Formula  Space group  System  Method  Energy relative to the P3m1 ordering [meV/atom]
Nb$_{3}$Si$_{2}$Sn$_{2}$Ti  P$\bar{3}$m1, trigonal  ordering with P$\bar{3}$m1 symmetry, 5% of pairs unlike  MACE-MPA-0 (machine-learned potential)  2.939